Crystal	System	Theory	Remark	Ground-state IAO charge of C [e]
model 3 of a 4H-SiC slab with SiO<sub>2</sub>-covered polar surfaces	C atom (bonded to 4 Si at 1.83 to 2.06 Å; 1.8 Å from the defect's centre; 1.1 Å into the 4H-SiC from the interface at the Si face (0001) of 4H-SiC) at a Si dangling bond (backed by three C) (charge +1; 1.0 Å into the 4H-SiC from the interface at the Si face (0001) of 4H-SiC) in a stack	HSE06	one small model of the interface	-1.03